1. W2MoSe6 (P-6m2), at 1.5 GPa: r2SCAN+D3(BJ) lattice parameter along the a axis 3.283 Å, c 19.72 Å, ρ 8.459 g/cm^3, average distance from each atom to its closest neighbor 2.523 Å, shortest bond length from Mo to its first coordination sphere 2.519 Å, longest Mo bond length in the first coordination shell 2.519 Å
2. ZnPb3S3Se (Pmmm): PET-MAD-S 1.6 (machine-learned potential) formation enthalpy -0.59 eV per atom
3. LiNbRuPb (F-43m): DFT (LDA) cell volume per atom 15.6 Å³/atom
4. Mn3Co5 (Pmm2), (001) in-plane biaxial strain of +1.5%: PET-OMat-S (machine-learned potential) cell volume per atom 10.7 Å³/atom